| crystal | symmetry | system | method | electron affinity (EA) [eV] |
|---|---|---|---|---|
| (11$\bar{2}$0)-oriented trigonal NaLiCuF$_6$ surface | P312, no. 149 | 5.0-Å-thick slab | r2SCAN+D3(BJ)-ATM | 7.0 |